Simulation summary

With HSE06@PBE, we obtain for a neutral native Cd interstitial (Cdᵢ) in cadmium magnesium oxide CdMg₂O₃ in No. 119 (30-atom cell) a calculated energy gap between occupied and unoccupied states of 1.530 eV.
Calculations on a Bi-for-Sn substitution (Bi_Sn) (next to 5 S) in ordered SnS₀.₇₅Se₀.₂₅ in No. 44 (1 in 12) with rev-vdW-DF2 yield a calculated energy gap between occupied and unoccupied states of 0.000 eV.
Calculations on the neutral S vacancy (V_S) (site 2 of 2) in GeSSe in No. 156 (24-atom cell) with LAK yield a calculated energy gap between occupied and unoccupied states of 0.000 eV.
With PBE0, we obtain for a Pb-for-In substitution (Pb_In) in indium telluride InTe in No. 194 (under -1.2% of biaxial strain in the (0001) plane, 1 in 16) (remark: doubtful: the step to a band edge, which was taken from another method's bands, may not hold here) a calculated energy gap between occupied and unoccupied states of 0.000 eV.
Calculations on Si substituting for P (next to 2 B) in GaB2P3 in I-4m2 (1 in 15) with RPBE yield a calculated energy gap between occupied and unoccupied states of 0.000 eV.
Calculations on B substituting for Si (site 1 of 5) in SnSi5 in P3m1 (1 in 20) with AM05 yield a calculated energy gap between occupied and unoccupied states of 0.000 eV.
With LDA, we obtain for a N-for-Se substitution (N_Se) (site 3 of 3) in ordered MoSe₁.₅Te₀.₅ in No. 156 (under -1.5% of biaxial strain in the (0001) plane, 1 in 12) a calculated energy gap between occupied and unoccupied states of 0.000 eV.
With GFN1-xTB (tight binding), we obtain for a Ga-for-Ge substitution (Ga_Ge) (site 1 of 8) in ordered Ge₀.₈Si₀.₂ in No. 8 (1 in 24) a calculated energy gap between occupied and unoccupied states of 0.000 eV.
Calculations on a Si-for-P substitution (Si_P) (next to 3 Ga and 1 In) in indium gallium phosphide In₂GaP₃ in No. 156 (16.7% Si) with GGA-PBEsol yield a calculated energy gap between occupied and unoccupied states of 0.000 eV.
Calculations on a P-for-As substitution (P_As) (site 2 of 6) in indium gallium arsenide In₂GaAs₃ in No. 156 (1 in 18) with GGA-PBE yield a calculated energy gap between occupied and unoccupied states of 0.000 eV.
Calculations on Si substituting for P (site 1 of 5) in Ga6P5As in P3m1 (20% Si) with LDA yield a calculated energy gap between occupied and unoccupied states of 0.000 eV.
Calculations on the neutral Ta vacancy (V_Ta) (site 1 of 3) in ordered Ta₁.₅Nb₀.₅O₅ in No. 38 (28-atom cell) with HSEsol yield a calculated energy gap between occupied and unoccupied states of 0.539 eV, a cell spin magnetic moment of 5 μ_B and a maximum site-projected spin moment of 1.079 μ_B.
Calculations on a Bi-for-Mo substitution (Bi_Mo) in ordered W₀.₅Mo₀.₅Se₂ in No. 12 (1 in 4) with GGA-PBE yield a calculated energy gap between occupied and unoccupied states of 0.000 eV.
Calculations on C substituting for N (site 2 of 8) in Ge5SiN8 in Pm (1 in 16) with r²SCAN yield a calculated energy gap between occupied and unoccupied states of 1.294 eV.
With GGA-PBEsol, we obtain for the neutral Sn vacancy (V_Sn) in ordered Sn₀.₅Ge₀.₅O₂ in No. 65 (24-atom cell) a calculated energy gap between occupied and unoccupied states of 0.000 eV.
Calculations on a neutral S vacancy (site 2 of 4) in Mo3WS8 in Imm2 (24-atom cell) with rVV10 yield a calculated energy gap between occupied and unoccupied states of 0.196 eV.
Calculations on neutral Ga on the Se site (Ga_Se) in a sheet of ordered GaTe₀.₅Se₀.₅ (36-atom cell) with HSEsol (remark: doubtful: the step to a band edge, which was taken from another method's bands, may not hold here) yield a calculated energy gap between occupied and unoccupied states of 0.247 eV.
With GGA-PBE, we obtain for the neutral As vacancy (V_As) (site 1 of 2) in ordered AlAs₀.₇₅Sb₀.₂₅ in No. 38 (32-atom cell) a calculated energy gap between occupied and unoccupied states of 0.000 eV.
With r²SCAN, we obtain for a Ge-for-Ga substitution (Ge_Ga) in intermetallic ThGa₂ in No. 141 (under +1.6% of biaxial strain in the (001) plane, 1 in 20) a calculated energy gap between occupied and unoccupied states of 0.000 eV.
With GGA-PBE, we obtain for a Ge-for-As substitution (Ge_As) (site 6 of 6) in ordered In₀.₈₇₅Al₀.₁₂₅P₀.₂₅As₀.₇₅ in No. 6 (16.7% Ge) a calculated energy gap between occupied and unoccupied states of 0.000 eV.
Calculations on neutral interstitial H (Hᵢ) in ordered Sn₀.₀₆₂₅Ge₀.₈₁₂₅Si₀.₁₂₅ in No. 156 (64-atom cell) with GGA-PBE yield a calculated energy gap between occupied and unoccupied states of 0.000 eV.
With HSE06, we obtain for In3Al3P2Sb4 in P3m1 a calculated energy gap between occupied and unoccupied states of 0.065 eV.
With WC, we obtain for a Bi-for-Ge substitution (Bi_Ge) (site 1 of 2) in Ge₃TiO₈ in No. 12 (11.1% Bi) a calculated energy gap between occupied and unoccupied states of 0.000 eV.
Calculations on a Ga-for-Si substitution (Ga_Si) in ordered Si₀.₅Ge₀.₅ in No. 36 (under +2.4% of biaxial strain in the (10-10) plane, 12.5% Ga) with r²SCAN yield a calculated energy gap between occupied and unoccupied states of 0.000 eV.